CoTaS4 (Pmn21) by r2SCAN+rVV10 → mean Bader charge (Co) 0.70 e, mean Bader charge (Ta) 2.12 e, mean Bader charge (S) -0.70 e
MgCo4In (F-43m) by r2SCAN → field gradient Vzz (Mg) 0.00 ×10²¹ V/m², field gradient Vzz (Co) -3.03 ×10²¹ V/m², field gradient's asymmetry (Co) 0.00, quadrupole coupling size (Co) 30.8 MHz, highest NQR line (Co) 6.60 MHz, field gradient Vzz (In) 0.00 ×10²¹ V/m²
CdI2-type germanium diiodide by r2SCAN+rVV10 → quadrupole coupling size (I) 17.4 MHz, highest NQR line (I) 5.22 MHz
C11H12F3NO2 (P21) by r2SCAN+rVV10 → hole mass (along b) 1.2 m_e, hole mass (along a) 11 m_e
CsRuRhP2 (cesium ruthenium rhodium phosphide) (I-4m2) by HSE06 → calculated band gap 0.00 eV
lead(II) oxide (PbO) (Aem2) by r2SCAN+rVV10 → mean Bader charge (Pb) 1.24 e, mean Bader charge (O) -1.24 e
Tl3Tm2SbS6 (C2/m) by r2SCAN+rVV10 → hole mass (at 6° from the normal to the ab plane) 0.34 m_e, hole mass (across that direction) 0.67 m_e
C16H14N2O4S (P21) by r2SCAN+rVV10 → volume 9.7 Å³ per atom